{"formula": "HfMn4Sc5", "sg": "P4/mmm", "xc": "PBEsol", "formation energy [eV per atom]": 0.14}
{"formula": "OSY", "sg": "Cm", "xc": "HSE06", "formation energy [eV per atom]": -2.42}
{"formula": "RhCo", "sg": "R-3m", "xc": "r2SCAN", "remark": "doubtful: it includes the strain energy of another functional's geometry", "formation energy [eV per atom]": 0.04}
{"formula": "MoRh", "sg": "Cmmm", "xc": "SOGGA", "formation energy [eV per atom]": -0.12}